PbSnSSe (No. 160), +1.6% uniaxial strain along [1-100] by HSE -> calculated band gap 0.5 eV
ZrPtGe (P-62m) by GGA-PBEsol -> calculated band gap 0.0 eV